{"formula": "vertically stacked bilayer of PtSSe over PtSe2 (PtSSe ordered S-Pt-Se from below) in AbC BcA stacking", "case": "sites lettered from the bottom, anions in capitals, strained to a common lattice", "xc": "rev-vdW-DF2", "remark": "not checked against measurements", "VB edge position relative to E_vac on the upper side [eV]": -5.096, "E_CBM w.r.t. the vacuum above the top surface [eV]": -4.450}
{"formula": "α-AlF3(01-12) at the hexacoordinated surface site", "case": "ligand transfer F* + SiHCl(CH3)2 → H* + SiFCl(CH3)2, which hands H to a top Al atom (originally bonded to 6 F), 1.92 nm² cell", "xc": "r2SCAN+rVV10", "remark": "not checked against measurements", "adsorption energy of the unreacted molecule (negative = exothermic) [eV]": -1.11, "reaction energy ΔE = E(separated products) − E(separated reactants) [eV]": 0.50, "energy of reaction from the isolated reactants to the adsorbed products, without desorption [eV]": -0.96, "desorption energy of the volatile product [eV]": 1.46}
{"formula": "product complex of the gas-phase ligand exchange Sc(MeCp)3 + AlCl3 → Sc(MeCp)2Cl + Al(MeCp)Cl2", "case": "singlet", "xc": "ωB97X-D3(BJ)", "r_Sc–C (bond cleaved in the reaction) [angstrom]": 4.70, "MBO(Sc–C) for the bond broken during the reaction": 0.00, "r_Al–Cl (bond cleaved in the reaction) [angstrom]": 2.29, "MBO(Al–Cl) for the bond broken during the reaction": 0.63, "distance between the Sc and Cl atoms that become bonded in the reaction [angstrom]": 2.57, "bond order (Mayer) of the Sc–Cl bond formed on going from reactants to products": 0.57}
{"formula": "amorphous In-Ga-Zn oxide (In:Ga:Zn = 10:1:1)", "case": "In atom (bonded to 6 O; 3.56 Å from the defect) at interstitial H (charge +1; as a hydroxyl; nearest metals Zn at 2.5 Å, In at 2.7 Å, In at 2.8 Å, In at 2.8 Å and In at 3.4 Å)", "xc": "r²SCAN", "remark": "not checked against measurements; a learned potential made the glass; without the cell's charged background, about 0.2 eV higher per unit of positive charge; with the core hole its sign may differ", "initial-state In 1s core-level binding energy shift relative to the In average in the defect-free film [eV]": -0.22, "change in the atom's initial-state In 1s binding energy on introducing the defect [eV]": -0.10}
{"formula": "second TS in H3PO4-induced cleavage of the Ti-O bond of Ti(OH)3-OSi(OH)3 in water (cluster model of an Ti silicate)", "case": "3 further explicit waters, etchant at 1 mol/L, a path on which the metal first binds the new group; at this point: Ti-O forms", "xc": "B3LYP-D4/C-PCM", "Ti–O_LG distance (LG: leaving group) [angstrom]": 1.800, "magnitude of the unstable-mode frequency [1/cm]": 79, "interatomic distance r(Ti-O) for the developing bond [angstrom]": 3.113, "angle between the incoming and leaving groups at the reaction center [deg]": 84}
{"formula": "Zn2SnO4 (P4122) doped with 1.5×10^21 cm^-3 W on Zn sites (6.25% substitution)", "case": "periodic array of neutral dopants, site beside 6 O, at the undoped r2SCAN lattice, lowest competing form, site symmetry 1", "xc": "r²SCAN", "remark": "not checked against measurements", "energy relative to the lowest-energy form with site symmetry 2 [eV]": 0.65, "average distance from W to its nearest neighbors [angstrom]": 2.127, "shortest bond length around W [angstrom]": 1.822, "max. W NN distance [angstrom]": 2.355, "displacement Δr of W relative to the host lattice site [angstrom]": 0.33}
{"formula": "AlP (F-43m) at a substitutional Si doping level of 7.6×10²⁰ cm⁻³ (P-site dopant fraction x = 3.12%)", "case": "periodic array of neutral dopants, at the undoped r2SCAN lattice, site symmetry -43m, no spin-orbit coupling", "xc": "TASK on r2SCAN geometries", "remark": "not checked against measurements; another form is close in energy, and other methods may prefer it; its carriers are neither clearly free nor bound; the valence band edge is ill-defined", "computed VBM-referenced mean energy of the in-gap impurity band (IB) for minority spin [eV]": 0.23, "computed bottom of the in-gap minority-spin impurity band, measured from the valence band maximum [eV]": -0.04, "computed top of the minority-spin in-gap impurity band relative to the VBM [eV]": 0.41, "occupancy of the minority-spin in-gap impurity band [%]": 67, "fraction of the minority-spin in-gap impurity band localized on Si [%]": 25, "in-gap IB weight on the NN atoms of Si (minority spin, ↓) [%]": 17}
{"formula": "reaction Rh(MeCp)(chd)* → Rh(cyclo[CH2CHCHCHCHCH])(MeCp)* + H* on Rh(111) precovered with 7.6 CO per nm²", "case": "1.57 nm² cell, chd: 1,3-cyclohexadiene", "xc": "harmonic transition-state theory on r2SCAN+rVV10//rev-vdW-DF2", "remark": "the same calculation in rev-vdW-DF2 missed its lab check on clean surfaces' barriers; the barrier may be too high, as the path starts above the reactants' lowest state; the slab's lower magnetic state isn't used; may be too fast, as any rise to the separated fragments isn't counted", "decadic logarithm of the forward rate coefficient in s⁻¹ at 200 °C": 3.4, "decadic logarithm of the forward rate coefficient in s⁻¹ at 300 °C": 5.1, "decadic logarithm of the forward rate coefficient in s⁻¹ at 400 °C": 6.3}